Simulation summary

At the MACE-MPA-0 (machine-learned potential) level, MgHg5S3Se3 (Pm, #6) shows an incompressibility of 44 GPa.

At the DFT-r2SCAN level, cassiterite (tin(IV) oxide) (at 5 GPa) shows a wavenumber of the lowest-lying optical phonon at the Brillouin zone centre (negative if imaginary) of 98.03 cm⁻¹.

According to HSE06@PBE, SnBeS2 (Cm, #8) has a computed electronic band gap of 1.97 eV.

According to DFT (LDA), Na2O (sodium monoxide) (Pn-3m, #224) (at 2 GPa) (remark: doubtful) has a reciprocal of the direction-averaged inverse hole effective mass of 0.767 mₑ.

According to SevenNet-l3i5 (machine-learned potential), Pt2Ni2Ga3Al3 (Pm) (remark: without LO-TO splitting) has a top zone-centre optical mode of 325 cm⁻¹.

According to DFT-PBE, FeNiGe2 (Pmc21, #26) ((001) in-plane biaxial strain of -0.75%) has a magnetic moment of 0.26 μ_B/atom.

At the r²SCAN+rVV10 level, Ge4SSe2Te (Pm) (-0.75% uniaxial strain along [100]) shows an average volume per atom of 24.2 A^3/atom.

According to DFT (LDA), ZrSnS3Se (P3m1, #156) (at the lattice parameters of TiSnS3Se) has a computed electronic band gap of 0.00 eV.